DFT results

AlInCO [P3m1] was studied in GGA-PBE (remark: doubtful: it includes the strain energy of another functional's geometry), where its energy of mixing from In2CO and Al2CO in the P3m1 structure equals 227.1 meV/atom.